Computed values

Compound  Case  Functional  Mean separation of the defect's sodium atom from 4 neighbouring nitrogen atoms [angstrom]
gallium nitride (GaN)  Na incorporated on the Ga sublattice (NaGa), q = -2, C3v  RPBE at r²SCAN's lattice  2.182